Simulation summary

r2SCAN meta-GGA gives Ti2CdC (P63/mmc) a shear modulus μ of 70 GPa and a modulus of elasticity of 178 GPa.

r2SCAN+rVV10 predicts that Ba₃CdGa (Cmcm) has a shear modulus μ of 9 GPa and a modulus of elasticity of 22 GPa.

r2SCAN meta-GGA predicts that Sr2NdMn2O7 (I4/mmm) has a shear modulus μ of 90 GPa and a modulus of elasticity of 228 GPa.

r2SCAN+rVV10 predicts that BiInTe₂ (R3̄m) has a shear modulus μ of 25 GPa and a modulus of elasticity of 61 GPa.

r2SCAN meta-GGA predicts that Mn₃O₄ (I4₁/amd) has a shear modulus μ of 48 GPa and a modulus of elasticity of 130 GPa.

r2SCAN meta-GGA predicts that TaBeGa (C2/m) has a shear modulus μ of 128 GPa and a modulus of elasticity of 309 GPa.

r2SCAN meta-GGA predicts that FeCoPt₂ (P4/mmm) has a shear modulus μ of 94 GPa and a modulus of elasticity of 246 GPa.

r2SCAN meta-GGA predicts that Ta₂TeS₃ (P3m1) has a shear modulus μ of 22 GPa and a modulus of elasticity of 54 GPa.

DFT (PBEsol) gives TbNiGe₂ (Cmcm) a shear modulus μ of 49 GPa and a modulus of elasticity of 128 GPa.

DFT (PBEsol) predicts that ZrSi2 (Cmcm) has a shear modulus μ of 103 GPa and a modulus of elasticity of 247 GPa. Experimentally, it has a Young's modulus of 262.82 GPa (293 K).

r2SCAN+rVV10 gives Na₂ZnI₄ (Pnma) a shear modulus μ of 6 GPa and a modulus of elasticity of 17 GPa.

r2SCAN+rVV10 gives Y₄HfN₅ (I4/m) a shear modulus μ of 144 GPa and a modulus of elasticity of 347 GPa.

DFT-LDA gives YHfN₂ (R3̄m) a shear modulus μ of 173 GPa and a modulus of elasticity of 418 GPa.

r2SCAN meta-GGA predicts that Mg₃₁RuC₄₈ (Cm) has a shear modulus μ of 69 GPa and a modulus of elasticity of 173 GPa.

r2SCAN+rVV10 gives TaS (P6̄m2) a shear modulus μ of 106 GPa and a modulus of elasticity of 272 GPa.

r2SCAN+U+rVV10 predicts that Mn₂GeI₆ (P3̄1m) has a shear modulus μ of 10 GPa and a modulus of elasticity of 26 GPa.